Task: estimate the transition-state theory on rev-vdW-DF2//r²SCAN+rVV10 (no better than guessing on published processes) result for the initial uptake of trichloro(cyclopentadienyl)hafnium with no inhibitor on 2×1 reconstruction of Si(100) saturated with one H per dimer atom, compared against amorphous SiO2 carrying 4.1 OH per nm² (precursor at 10 Pa) (remark: this method missed its lab check on sticking probabilities; first steps on ideal surfaces, not a film's selectivity; one patch of a glass that a learned potential made; the limits are for a further step that takes 1 s or no time; the slab has a lower form; this approach missed its lab check on selectivity; uptake on H-terminated Si may be too low; uptake on SiO2 may be too low).
Answer: lower limit of log10 of the uptake rate on H-terminated Si over that on SiO2 (150 °C) -22.0, lower limit of log10 of the uptake rate on H-terminated Si over that on SiO2 (250 °C) -17.6, lower limit of log10 of the uptake rate on H-terminated Si over that on SiO2 (350 °C) -14.7, upper limit of log10 of the uptake rate on H-terminated Si over that on SiO2 (150 °C) -12.5, upper limit of log10 of the uptake rate on H-terminated Si over that on SiO2 (250 °C) -9.9 and upper limit of log10 of the uptake rate on H-terminated Si over that on SiO2 (350 °C) -8.2